Computed values

B2GP-PLYP-D3(BJ)//ωB97X-D3(BJ) gives the gas-phase dissociative ionization e⁻ + SnMe2Cl2 → SnMeCl2⁺ + CH3 + 2 e⁻ (remark: not checked against measurements) a minimum energy thermochemically required for the reaction at 0 K of 10.62 eV.
GGA-PBEsol predicts that aluminum–cerium co-doped tetragonal HfO2 (P42/nmc), on 6.25% and 3.12% of cation sites respectively, with 1.56% of O sites vacant as compensation (zero stress, one Hf29Al2CeO63 special quasirandom structure (SQS)) (remark: not checked against measurements; the tetragonal cell is distorted, and is tetragonal only on average) has a tr(ε_∞)/3 of 5.10.
r²SCAN gives a-In-Zn-O (In:Zn = 5:1) containing an H_i defect (charge -1, H bonded to an O whose In neighbours lie at 2.26, 2.38, 2.46 Å, next O at 2.03 Å from the H) (remark: a learned potential made the glass; this method's wavenumbers just missed their lab check) a harmonic O-H stretching frequency of 3615 cm-1, a d_O-H of 0.970 Å and a net atomic charge of H from Bader analysis of 0.57 e.
HSE06 on r²SCAN+rVV10 geometries gives polar orthorhombic (Pca21) ZrO2 with Gd on 3.12% of the cation sites, Sc on 3.12% of the cation sites and compensating vacancies on 1.56% of the O sites (stress-free, one quasi-random Zr30GdScO63 cell, uniform polarization reversal with the polar and spacer layers swapping roles) (remark: not checked against measurements) a ΔE_sw (switching barrier) of 35.2 meV per formula unit.